{"formula": "Si2CN4", "sg": "Aea2", "case": "interstitial Mn", "xc": "HSE06", "distance from the Mn atom to its nearest neighbour, N (charge +2) [Å]": 2.15, "distance from the Mn atom to its nearest neighbour, N (charge +1) [Å]": 2.02, "distance from the Mn atom to its nearest neighbour, N (charge 0) [Å]": 2.03, "distance from the Mn atom to its nearest neighbour, C (charge -1) [Å]": 1.96, "distance from the Mn atom to its nearest neighbour, C (charge -2) [Å]": 1.94}